DFT results

[transition-state theory on PBEsol] Pb adatom on Rh(110) (remark: the same calculation in r2SCAN+rVV10 missed its lab check on barriers; the prefactor is assumed, and may be tenfold off): single-path rate of place exchange between adatom and surface atom at 25 °C = 2.3e-06 s⁻¹, single-path rate of place exchange between adatom and surface atom at 100 °C = 0.0083 s⁻¹, single-path rate of place exchange between adatom and surface atom at 250 °C = 93 s⁻¹, single-path rate of place exchange between adatom and surface atom at 400 °C = 16000 s⁻¹